DFT-HSE06 run on Ca2LaLiO12Ti4 (space group I4/mmm), at p = 4 GPa finished: calculated VBM–CBM gap = 3.48 eV
DFT-PBE run on BiSbSe3, sheet, in-plane strain: -1%, biaxial finished: calculated VBM–CBM gap = 0.75 eV
GFN1-xTB (tight binding) run on B20 CoSi finished: average volume per atom = 11.5 Å³/atom
DFT-PBEsol run on ilmenite CdO3Ti, biaxially strained by +2% in the (0001) plane finished: cell length a = 5.346 Å, cell length c = 14.55 Å, density ρ = 5.760 g/cm3, mean NN distance = 1.963 Å, shortest Cd nearest-neighbour distance = 2.236 Å, distance from Cd to its farthest first-shell neighbor = 2.426 Å [measured: unstrained CdO3Ti (ilmenite, R-3): a = 5.234, c = 14.822 Å (powder), density 5.8 g/cm³]
PBE+D3(BJ) run on zinc-blende BeSe, -2.4% strain applied along the [111] axis finished: E(ε) − E(0) = 5.154 meV/atom, axial stress under uniaxial loading (tensile positive) = -4.089 GPa
DFT-PBEsol run on LiNbO3-type GeO3Zn (space group R3c), biaxially strained by +1% in the (0001) plane finished: relative change in the (0001) interplanar spacing = -0.751 %
DFT-PBEsol run on Sn3GeO8 (space group C2/m), +1.5% biaxial strain in the (001) plane finished: average volume per atom = 11.6 Å³/atom
DFT-PBE run on La2MnS6Ti (space group Fm-3m) finished: net spin moment = 0.32 Bohr magnetons per atom
DFT-PBEsol run on MnCoPt3Pd3 (space group P-4m2), -2.4% uniaxial strain along [001] finished: mean density of states in a window of roughly ±0.2 eV centred on E_F = 1.338 states/eV per atom, electron spin polarization in an energy window around E_F = -35.68 %, maximum spin magnetic moment on a single atom = 3.954 Bohr magnetons
WC run on Ti4CrN5 (space group R-3m), at 12 GPa finished: net spin moment = 0.20 Bohr magnetons per atom
Stillinger-Weber (force field) run on ordered Cd0.5Hg0.5Te (space group P-4m2), at p = 2 GPa finished: lowest ω_opt(Γ) (< 0 if imaginary) = 64.16 cm-1
DFT-PBEsol run on CuPt (space group P-6m2) finished: mean carrier speed at the Fermi energy = 7.297 10⁵ m/s
DFT-PBEsol run on In5AlP4As2 (space group Cm), +3% biaxial strain in the (001) plane, other dimensions held finished: E(ε) − E(0) = 20.97 meV/atom, mean in-plane stress (negative in compression) = 4.137 GPa
DFT (LDA) run on MnCl2 (space group C2/m), +3% shear strain between [010] and [100] (remark: doubtful) finished: effective mass of electrons = 1.84 m0
DFT (LDA) run on ordered NiGe0.5Si0.5 (space group Pmm2), +2.4% strain applied along the [100] axis finished: mean density of states in a window of roughly ±0.2 eV centred on E_F = 0.287 states/eV per atom, mean carrier speed at the Fermi energy = 5.940 10⁵ m/s, E(ε) − E(0) = 1.122 meV/atom, axial stress under uniaxial loading (tensile positive) = 0.988 GPa
DFT-PBEsol run on GdHgMgPt (space group F-43m), at p = 4.5 GPa finished: mean density of states in a window of roughly ±0.2 eV centred on E_F = 0.583 states/eV per atom, electron spin polarization in an energy window around E_F = -3.97 %, maximum spin magnetic moment on a single atom = 6.982 Bohr magnetons